DFT results

We ran r2SCAN meta-GGA on orthorhombic NbSiO4 [Amm2, No. 38] and found that its compression modulus is 132 GPa.
When tetragonal titanium nickel antimonide (Ti3Ni4Sb4) [I-42m, No. 121] is calculated with r2SCAN meta-GGA, the compression modulus is 125 GPa.
We ran r2SCAN meta-GGA on cubic Na3SbSe4 and found that its compression modulus is 22 GPa.
We ran r2SCAN+U on monoclinic BaFe2(PO4)2 [P21/c, No. 14] and found that its compression modulus is 76 GPa.
When hexagonal tin niobium sulfide (SnNbS2) [P63/mmc, No. 194] is calculated with r2SCAN+rVV10, the compression modulus is 82 GPa.
We ran r2SCAN meta-GGA on cubic tantalum aluminum carbide (Ta3Al3C) [Fd-3m, No. 227] and found that its compression modulus is 204 GPa.
We ran r2SCAN+rVV10 on tetragonal lithium indium telluride (LiIn5Te8) [P-42m, No. 111] and found that its compression modulus is 27 GPa.
When cubic chromium rhodium nitride (Cr3RhN) [Pm-3m, No. 221] is calculated with DFT (PBEsol), the compression modulus is 256 GPa.
We ran r2SCAN+rVV10 on rhombohedral Si8Te7Se [R3m, No. 160] and found that its compression modulus is 41 GPa.
When Y2PI2 [R-3m] is calculated with r2SCAN+rVV10, the compression modulus is 32 GPa.
We ran r2SCAN+U on orthorhombic Ni2CrO2(BO3) [Pbam, No. 55] and found that its compression modulus is 199 GPa.
When orthorhombic hafnium tin oxide (HfSn11O24) [Pmmm, No. 47] is calculated with r2SCAN meta-GGA, the compression modulus is 209 GPa.